Calculated properties

| compound | symmetry | method | calculated E_gap [eV] |
|---|---|---|---|
| trigonal Mg4Sb2O9 | P-3c1, no. 165 | PBEsol | 2.6 |
| tetragonal BaO2 | I4/mmm | r2SCAN | 2.7 |